second intermediate in Ge–O bond cleavage of Ge(OGeH3)(OH)2-OGeH3 (GeO2 cluster model) by H3PO4 in water, 3 further explicit waters, etchant at 1 mol/L, associative path; at this point: adduct | B3LYP-D4/C-PCM | Ge–O_LG distance (LG: leaving group): 1.963 Å